We ran OFR2 on Hf incorporated on the Sc sublattice (8-fold site) in Sc5Ge3 in P6_3/mcm (substitution level 1/20) (remark: doubtful: it includes the strain energy of another functional's geometry) and found that its substitution energy is 0.46 eV. When Cd substituting for Au (9-fold site) in SrAu4Zn6 in P-6m2 (25% Cd) is calculated with r2SCAN, the electronic density of states near the Fermi level (within about 0.4 eV) is 0.337 states/eV per atom. When neutral Ca on the Ba site in BaCaAu2As2 in P-3m1 (relative to the pure elements, supercell of 24 atoms) is calculated with vdW-DF3-opt1 (remark: doubtful: it includes the strain energy of another functional's geometry), the formation energy E_f is 0.65 eV. When the NiCu2Al(1 0 0) surface in I-4m2 (t_film = 9.1 Å) is calculated with r2SCAN, the work function is 4.57 eV. When the Pt5Cu(1 0 0) surface in C2/m (t_film = 17.4 Å) is calculated with r2SCAN, the average nearest-neighbour interatomic distance is 2.683 Å, the slab thickness between the outermost nuclei is 15.41 Å and the shortest nearest-neighbor distance is 2.646 Å. When VCoSi in Pnma is calculated with TASK, the computed electronic band gap is 0.00 eV. We ran HSE06 on a neutral Zn-on-Sn antisite in ScZnSn in Pnma (24-atom cell, from the pure elements) (remark: doubtful: it includes the strain energy of another functional's geometry) and found that its formation energy E_f is 0.15 eV. We ran EAM (force field) on the Ti2MoPd(1 1 0) surface in Fm-3m (t_film = 4.4 Å) and found that its E_surf is 1.52 J/m². We ran r2SCAN on YZr5Ti6Ir6 in Cm (middle one of the dopant pairs) and found that its electronic density of states near the Fermi level (within about 0.4 eV) is 0.734 states/eV per atom. We ran r2SCAN on Ta2MoCo9 in P-3m1 and found that its electronic density of states near the Fermi level (within about 0.4 eV) is 0.791 states/eV per atom. When TaTi5C4Si2 in P-3m1 is calculated with mBEEF, the electronic density of states near the Fermi level (within about 0.4 eV) is 0.306 states/eV per atom. When Ga4SeS3 in Cm is calculated with HISS, the computed electronic band gap is 2.50 eV. We ran HSE06 on Rb3KIn4Sb4H4 in R3m and found that its mass per unit volume is 4.233 g/cm3, its average nearest-neighbour interatomic distance is 2.346 Å, its unit-cell edge length a is 9.193 Å, its c is 20.04 Å, its average distance from K to its 3 nearest neighbors is 2.834 Å and its average distance from Rb to its 3 nearest neighbors is 2.921 Å. When the K2Li2ThS4(0 1 0) surface in C2/m (t_film = 6.2 Å) is calculated with PBEsol, the VBM depth below vacuum is 2.94 eV. When Zr3NiIrPdAl3 in P-6 is calculated with WC, the electronic density of states near the Fermi level (within about 0.4 eV) is 0.485 states/eV per atom. When Ca4In2O in I4_1/amd is calculated with PBEsol, the lowest optical phonon frequency at Γ (imaginary shown as negative) is 62.34 cm-1. When the (100) surface of Cd3SSeTe in Imm2 (8.7 Å film) is calculated with HSE06@PBE, the E_vac − E_CBM is 4.02 eV. When the (1 1 0) face of FrAt (francium astatide) in Pm-3m (t_film = 16.5 Å) is calculated with LAK (remark: doubtful: it includes the strain energy of another functional's geometry), the E_surf is 0.16 J/m². We ran r2SCAN on a neutral Ti monovacancy in TiMo5Ir2 in P-4m2 (relative to the pure elements, supercell of 32 atoms) and found that its formation energy E_f is 3.46 eV. When a substitutional C dopant in 2H-germanium (substitution level 1/48) is calculated with LC-ωPBE (remark: doubtful), the computed largest eigenvalue gap in the neighborhood of the Fermi level is 4.514 eV and the computed HOMO-LUMO gap is 4.514 eV. When a neutral Y monovacancy in K2YBiS4 in P2/m (simulation box of 32 atoms) is calculated with HSE06, the computed largest eigenvalue gap in the neighborhood of the Fermi level is 2.694 eV and the computed HOMO-LUMO gap is 0.000 eV. When Y3Se in C2/m is calculated with mBEEF, the electronic density of states near the Fermi level (within about 0.4 eV) is 1.162 states/eV per atom. We ran vdW-DF-C09 on the scheelite strontium tungstate(1 0 1) surface (t_film = 14.8 Å) and found that its computed electronic band gap is 4.59 eV. We ran r2SCAN on a (110) film of FeCo5Al4 (about 8 Å thick) (remark: doubtful) and found that its work function is 4.89 eV.